* monoclinic HfO2 (space group P21/c), pair made of N incorporated on the O sublattice and F incorporated on the O sublattice (N_O–F_O), charge -1, spin 1/2, on the O site with 4 Hf at a mean 2.20 Å and the O site with 3 Hf at a mean 2.08 Å, about C1 symmetry, nucleus: Hf with 6 O at 2.07 to 2.28 Å and 1 F at 2.17 Å, with the most spin: DD-PBE0 on HSE06 geometries (remark: hardly checked against measurements for such a metal; the orbital term is left out, and may be large; the isotropic part lacks core polarization) isotropic ¹⁷⁷Hf hyperfine coupling a -10.3 MHz, axial ¹⁷⁷Hf hyperfine coupling b (A∥ = a + 2b) 7.61 MHz